Computed values

- tetragonal Cu2ZnSnS4 (copper zinc tin sulfide) (I-42m), P_{Sn}, substitution level 1/4: r2SCAN+rVV10 substitution energy 1.95 eV